Calculated properties

At the GGA-PBEsol level, the (310) surface plane of Ti4As3 (I-43d) shows a surface energy of 1.50 J/m^2.
At the r2SCAN+rVV10 level, HfZr3 (P6_3/mmc) shows a theoretical density of 8.17 g/cm3, a decomposition energy (negative if stable) of 36 meV atom⁻¹, a cohesive energy E_c of 6.14 eV per atom and a N(E_F) of 0.70 per eV per atom.
According to r2SCAN+U, scaled to measurement, Ca2SnO4 (Pbca) has a Mn²⁺ luminescence energy from r2SCAN+U of 2.09 eV.
At the GGA-PBEsol level, a dilute Ni solute in CuSi (Immm) shows an E_sol(Ni_Cu) of -1.11 eV, a Cu-site substitutional solution enthalpy of Ni at solute saturation of 0.24 eV and a volume change per Ni atom substituting for Cu of -2.8 Å³.
According to PET-MAD, on structures that it relaxed and DFT didn't, the (10-10) surface plane of EuCu2Al3 (P6/mmm) (remark: on the EuAl side of (10−10), next to Al, Cu and Eu) has a MLIP energy of adjacent coadsorbed N2 fragments (MLIP-relaxed structures) of -0.90 eV.
According to HSE06+D3, TmOBr (P4/nmm) (remark: 4f levels left out) has a theoretical smallest direct band-gap energy E_g,dir of 5.50 eV and a theoretical electronic band gap E_g with SOC included of 5.36 eV.
According to r2SCAN+rVV10, Sr4Se3 (R-3m) has a theoretical density of 4.06 g/cm3, a decomposition energy (negative if stable) of 45 meV atom⁻¹, a cohesive energy E_c of 4.27 eV per atom and a N(E_F) of 0.20 per eV per atom.
At the r2SCAN+U level, the (310) surface plane of cobalt chromite spinel (remark: may be polar) shows a surface energy of 2.04 J/m^2.
At the r²SCAN level, Co7Pt3 (C2/m) shows a maximum local magnetic moment of 2.15 μ_B, a J_s of 1.41 T, an absolute spin polarisation at the Fermi level of 65 % and an energy gain of the FM state over the most stable alternative spin configuration of 75 meV per magnetic atom.
At the r2SCAN+U level, MnP4O11 (P2_1/c) shows a Gibbs free energy of OH adsorption of 0.89 eV, an oxygen evolution overpotential η of 0.92 V, a ΔG_O* − ΔG_OH* of 2.15 eV and a distance of the descriptor ΔG(*O) − ΔG(*OH) from 1.6 eV of 0.55 eV.
According to r²SCAN, AuAlS2 (I-42d) has a theoretical energy gap of 1.28 eV.
According to HSE06, In3SbS2 (Cmc2_1) has a theoretical smallest direct band-gap energy E_g,dir of 0.80 eV and a theoretical electronic band gap E_g with SOC included of 0.75 eV.
According to r²SCAN, the (11-20) surface plane of Zr2Ni3Si (P6_3/mmc) (no spin) has a surface energy of 2.18 J/m^2.
At the r2SCAN+rVV10 level, the (10-12) surface plane of NbSe (niobium monoselenide) (P6_3/mmc) shows an electron work function of 3.80 eV.
According to r²SCAN, Pd4InSb (Pnma) has a shear modulus of 31 GPa and a Young's modulus of 86 GPa.
According to r²SCAN, the (010) surface plane of CuPS (Pnma) has an electron work function of 5.28 eV.
According to HSE06, Y16RhHf15O56 (R-3m) has a theoretical energy gap of 2.14 eV.
At the r2SCAN+rVV10 level, the (010) surface of CdGaSbS (Pca21) shows an ionization potential (semilocal DFT) of 5.03 eV and an electron affinity E_ea calculated with a semilocal XC functional of 4.01 eV.
According to r²SCAN, Zr2RhAu3 (P4/mmm) has a bulk modulus B of 158 GPa.
At the r2SCAN+rVV10 level, HfBeBi (Cmcm) shows an interlayer slip barrier per unit area of 3.95 meV/Å^2 and a sliding energy barrier (higher value if there are two interlayer gaps) of 3.95 meV/Å^2.
According to HSE06, Ca7HgHf12O32 (Cm) has a theoretical energy gap of 4.69 eV.
At the B3LYP level, AgAu31S16 (R-3m) shows an average volume per atom of 26.3 Å^3/atom.
According to the study of adsorption in HSE06 (starting from r2SCAN's structures), the (112) surface plane of MgZnS2 (P-4m2) has an E_ads of CO (HSE06) of -0.43 eV.
At the r2SCAN+rVV10 level, Na6TlI8 (Fm-3m) shows a net magnetization of 0.00 μB/atom.
At the r²SCAN level, PaVO5 (C2/c) shows a bulk modulus B of 33 GPa.
At the the study of adsorption in HSE06 (starting from r2SCAN's structures) level, the (001) surface plane of In2S3 (indium(III) sulfide) (I4_1/amd) (remark: at this coverage) shows an E_ad of H using HSE06 of 0.84 eV.
At the r2SCAN+rVV10 level, Y2Rh3Sn5 (Cmc2_1) shows a shear modulus of 46 GPa and a Young's modulus of 123 GPa.
At the the study of doping limits (r2SCAN, against HSE06's band edges) level, CdIn2SnP4 (I-42m) shows an E_C − E_F at the n-type doping limit of -0.07 eV and an E_F − E_V at the p-type doping limit of 0.50 eV.
According to r2SCAN+U+rVV10, CuMn2O6 (P-31m) has a net magnetization of 0.33 μB/atom.
At the r2SCAN+rVV10 level, Sr6Sb3O2 (I4/mmm) shows an average volume per atom of 29.8 Å^3/atom.
According to r2SCAN+rVV10, Sr2Mg3Al (P6_3/mmc) has an enthalpy of formation of -0.14 eV per atom.
According to r²SCAN, Ti4BeN2 (Cmcm) has a shear modulus of 142 GPa and a Young's modulus of 343 GPa.